{"compound": "Nb7Pt", "space_group": "R-3m, rhombohedral", "system": "substitutional Au impurity at the Pt site, sublattice concentration 1/4", "method": "r2SCAN+SOC", "remark": "doubtful: it includes the strain energy of another functional's geometry", "substitution energy E_sub [eV]": 1.24}
{"compound": "barium iron tantalate (Ba2FeTaO6)", "space_group": "Fm-3m, cubic", "system": "neutral Fe-on-Ta antisite defect, 40-atom host supercell", "method": "HISS", "remark": "not the ground state", "calculated largest gap near EF [eV]": 1.563, "calculated HOMO-LUMO energy gap ΔEHL [eV]": 1.563, "net magnetic moment of the simulation cell (spin only) [μB]": 23, "highest spin magnetic moment among all atomic sites [μB]": 4.305}